Computed values

La5IrGa2 intermetallic (space group Pbam), (100)-oriented surface, 19.8 Å thin film | r2SCAN | work function: 2.4 eV
CaPd2In7 intermetallic (space group I4/mmm), (100)-oriented surface, 6.9 Å thin film | HSE12 | work function: 3.9 eV
Nb2Ni (space group I4/mcm), (100) surface, 6.2 Å film | LDA | work function: 3.9 eV
NbNi2Al (space group P4/mmm), (110) surface, 9.8 Å film | HSE06 | work function: 4.4 eV
calcium copper oxide CaCuO2 (space group Cmmm), (110)-oriented surface, 18.9 Å thin film | HISS | work function: 6.6 eV
Sc2NiAl intermetallic, (110) film, thickness ≈ 9 Å, In substituted for the outermost Al | HSE06 (remark: doubtful: this k-mesh is coarse for a metal) | work function: 3.8 eV
yttrium gallium selenide Y2Ga2Se (space group R-3m), (11-20)-oriented surface, 4.1 Å thin film | PBEsol | work function: 3.7 eV
TiSn2 intermetallic (space group Fddd), (010)-oriented surface, 9.7 Å thin film | r2SCAN | work function: 4.0 eV
PrCd2 intermetallic, (10-10) film, thickness ≈ 9 Å, Pb substituted for the outermost Cd | PBEsol | work function: 4.3 eV
Co3Ni intermetallic (space group P6_3/mmc), (0001)-oriented surface, 7.9 Å thin film | HISS (remark: doubtful: the cells may be in different spin or electronic states, so their differences needn't come from the stated change) | work function: 4.6 eV
Zr2SSeTe2 (space group Pm), sheet, N = 3 layers | r²SCAN+D3(BJ) | work function: 5.0 eV
Ni3CuAl2 intermetallic (space group P4/mmm), (110)-oriented surface, 4.1 Å thin film | PBEsol | work function: 4.8 eV
KOsOBr4 (space group C2/m), sheet, N = 2 layers | r²SCAN+rVV10 | work function: 6.6 eV
SrCo2Ga5 intermetallic (space group Immm), (100)-oriented surface, 9.9 Å thin film | r²SCAN+rVV10 | work function: 4.1 eV
HfPd3 intermetallic (space group R-3m), (0001)-oriented surface, 11.5 Å thin film | TM | work function: 5.0 eV
Mo6Ag intermetallic (space group Fmmm), (010)-oriented surface, 8.8 Å thin film | PBEsol | work function: 4.6 eV
ZrCuAl intermetallic (space group P-62m), (10-10)-oriented surface, 22.7 Å thin film | PBEsol | work function: 3.6 eV
niobium vanadium telluride Nb3VTe8, sheet | HSE06 (remark: not the ground state; doubtful: this k-mesh is coarse for a metal) | work function: 4.9 eV
indium telluride In3Te (space group Pnma), (001)-oriented surface, 9.7 Å thin film | PBEsol | work function: 3.9 eV
LaNi2Zn5 intermetallic, (010) film, thickness ≈ 7 Å, indices referred to the ordered cell | LDA | work function: 4.2 eV
iron arsenide Fe3As (space group P6_3/mmc), (0001)-oriented surface, 4.2 Å thin film | BEEF-vdW | work function: 4.6 eV
RhAuIn4 intermetallic (space group P4/mmm), (101)-oriented surface, 14.8 Å thin film | HSEsol | work function: 4.1 eV
WPd2Ag intermetallic (space group P4/mmm), (110)-oriented surface, 5.9 Å thin film | HSE06 | work function: 4.5 eV
scandium zinc silicide Sc3Zn4Si2 (space group P-62m), (10-10)-oriented surface, 16.7 Å thin film | PBEsol | work function: 3.4 eV
Mg5Bi intermetallic, (10-10) film, film thickness ca. 8 Å, Miller–Bravais indices {11-20} in the hexagonal parent, In substitution at the outermost Mg positions | r2SCAN | work function: 3.9 eV
FeCo8 intermetallic (space group I4/mmm), (100)-oriented surface, 11.1 Å thin film | PBEsol | work function: 4.5 eV
Al2BP2As (space group I-4m2), (100) surface, 5.5 Å film | mBEEF (remark: doubtful) | work function: 5.5 eV
barium scandium arsenide BaSc2As2 (space group I4/mmm), (101)-oriented surface, 8.3 Å thin film | SCAN+rVV10 | work function: 3.2 eV
palladium selenide Pd3Se2 (space group R32), (0001)-oriented surface, 10.4 Å thin film | PBEsol | work function: 5.2 eV
Ti4AuC2As (space group P-6m2), (11-20) surface, 7.7 Å film | PBEsol | work function: 3.9 eV
MgSc2Pd4Sn intermetallic (space group R-3m), (11-20)-oriented surface, 6.8 Å thin film | r2SCAN | work function: 4.1 eV
ThSi2-type YSi2(110) surface, 11.1 Å thin film | r2SCAN | work function: 3.9 eV [experiment: YSi2 (phase not stated): work function 3.26 eV]